Simulation summary

crystal; space group; functional; result
Y5In2O2; No. 74; r2SCAN; "Bader partial charge averaged over Y sites 1.53 e; Bader partial charge averaged over In sites -2.28 e; Bader partial charge averaged over O sites -1.54 e"
Sr3Ni2O6; No. 167; r²SCAN+U; "Bader partial charge averaged over Sr sites 1.59 e; Bader partial charge averaged over Ni sites 1.36 e; Bader partial charge averaged over O sites -1.24 e"